r2SCAN+rVV10 predicts that the reaction tBuCOOH → O2CtBu* + H* (by O-H scission; tBuCOOH = pivalic acid) on amorphous HfO2 with 6.7 OH/nm² (1.19 nm² surface unit cell) (remark: an unconfirmed saddle; one patch of a glass that a learned potential made; other bonds change too) has a Bader charge on the reacting Hf atom in the transition state of 2.74 e and a Bader charge on the reacting H atom in the transition state of 0.66 e.
r2SCAN+rVV10 gives the reaction O-Hf(OMe)3* + H → O-Hf(OMe)2* + MeOH (ligand's removal by a hydrogen atom; following O-H* + Hf(OMe)4 → O-Hf(OMe)3* + MeOH; the grafted Hf is bonded to one O and one OH of the surface) on hydroxylated α-cristobalite SiO2(101) with 4.9 single silanols per nm² (surface cell area 1.63 nm²) a Bader charge on the reacting Hf atom in the transition state of 2.55 e, a Bader charge on the reacting O atom in the transition state of -1.11 e and a Bader charge on the reacting H atom in the transition state of 0.03 e.
r2SCAN+rVV10 predicts that the reaction HfCl4 → HfCl3* + Cl* at a full inhibitor layer of trimethylamine (bound by NMe3 → C3H8N* + ½ H2; 3.2 per nm²) on clean (0001) facet of Ru (1.57 nm² surface unit cell) (remark: the inhibitors move aside, over an unknown barrier) has a Bader charge on the reacting Hf atom in the transition state of 2.15 e and a Bader charge on the reacting Cl atom in the transition state of -0.60 e.
r2SCAN+rVV10 gives the reaction HfCl4 → HfCl3* + Cl* at a full inhibitor layer of acetylacetone (enol) (bound by Hacac → C5H7O2* + ½ H2; 2.7 per nm²), less one molecule per cell, on clean (110) facet of W (1.48 nm² surface unit cell) a Bader charge on the reacting Hf atom in the transition state of 1.88 e and a Bader charge on the reacting Cl atom in the transition state of -0.67 e.